Compound	Case	Method	Result
exit-channel complex of the gas-phase IrCl3 + SiHCl3 → Ir(SiCl3)Cl2 + HCl silylation	triplet	ωB97X-D3(BJ)	Ir–Cl separation for the bond that undergoes scission in the reaction 2.64 angstrom; Mayer bond order (MBO) of the Ir–Cl bond cleaved during the reaction 0.31; H–Si separation for the bond that undergoes scission in the reaction 3.05 angstrom; Mayer bond order (MBO) of the H–Si bond cleaved during the reaction 0.00; Ir–Si separation for the bond created by the reaction 2.25 angstrom; MBO of the Ir–Si bond that forms in the reaction 1.12
the reactant complex of the gas-phase insertion IrCl(CO)3 + SiF2 → Ir(SiClF2)(CO)3	singlet	ωB97X-D3(BJ)	Ir–Cl separation for the bond that undergoes scission in the reaction 2.43 angstrom; Mayer bond order (MBO) of the Ir–Cl bond cleaved during the reaction 0.61; Ir–Si separation for the bond created by the reaction 2.20 angstrom; MBO of the Ir–Si bond that forms in the reaction 1.21; Si–Cl separation for the bond created by the reaction 4.19 angstrom; MBO of the Si–Cl bond that forms in the reaction 0.07